First-principles data

Within r2SCAN, Pt diffusion in bulk fcc Cu (remark: this method missed its lab check) is found to have an Em of the substitutional Pt–Cu vacancy pair of 1.19 eV.